Q: What does r2SCAN meta-GGA give for BaCaCuZn4Ge3 (Pmm2) (1 + 1 superlattice)?
A: The volume per atom is 19.7 Å³/atom.